Simulation summary

| compound | functional | remark | 0 K thermochemical threshold energy [eV] |
|---|---|---|---|
| gas-phase ion-pair formation e⁻ + ZnMe(OH) → Zn(OH)⁻ + CH3⁺ + e⁻ | r²SCAN-D4//ωB97X-D3(BJ) | not checked against measurements | 11.72 |